| compound | space group | theory | position of the strongest Raman peak [cm^-1] | percent area of the most intense Raman band | scattering efficiency of the strongest Raman line [×10⁻⁹ per cm per sr] | Raman efficiency (total) [×10⁻⁹ per cm per sr] | average high-frequency dielectric constant ε_∞ |
|---|---|---|---|---|---|---|---|
| Pr₃Si₆N₁₁ | #100 | r²SCAN | 183 | 17 | 84 | 490 | 5.11 |
| pyrochlore Lu2Ti2O7 | Fd-3m | r²SCAN | 305 | 59 | 690 | 1200 | 5.47 |
| GaO | #92 | r²SCAN | 110 | 24 | 71 | 300 | 3.76 |
| Sr₂Ag₂SeSF₂ | #99 | r²SCAN | 62 | 45 | 370 | 830 | 4.89 |
| SrNb₄O₁₁ | #182 | r²SCAN | 144 | 31 | 490 | 1600 | 5.55 |
| Y₂Cu₂O₂SeS | #99 | r²SCAN | 89 | 36 | 710 | 2000 | 6.73 |
| Li₂SnSe₃ | #9 | r2SCAN+rVV10 and r2SCAN | 187 | 30 | 1800 | 6000 | 5.20 |
| NASICON-type AgZr₂(PO₄)₃ | - | r²SCAN | 1026 | 23 | 74 | 330 | 3.03 |